compound & symmetry & system & theory & remark & result \\
\hline
silicon–hydrogen bond cleavage by the OH⁻ ion in water for silicon modeled as a SiH(SiH$_{3}$)$_{2}$-H cluster & - & associative attack at 1 molar etchant, with 2 more water molecules included explicitly & B3LYP-D4/C-PCM & this method missed its lab check; rough, as its top isn't a saddle & Gibbs free energy increase at 25 °C between the two points that define the ωB97M-V barrier 77.9 kJ/mol \\
IGZO & #10 & tungsten–nitrogen complex (W$_{In}$–N$_{O}$), Ga and Zn ordered in rows, charge +2, on the In site with 6 O at 2.17 to 2.23 Å and the O site with 1 Ga at 1.94 Å and 3 In at 2.21 to 2.23 Å, atom: W with 1 N at 1.80 Å and 5 O at 1.95 to 2.35 Å, part of the defect & r²SCAN ΔSCF & such values missed their lab check, which had only other elements & W 4f initial-state CLS vs. W_Ga (q = +3) -1.06 eV \\